DFT results

compound  space group  functional  result  experimental value
NpIrSn  P-62m  PBEsol+SOC  magnetization M 0.98 μB/atom  -
ZB indium monophosphide  -  MACE-MPA-0 (machine-learned potential)  bulk modulus 69 GPa  bulk modulus = 72.9 GPa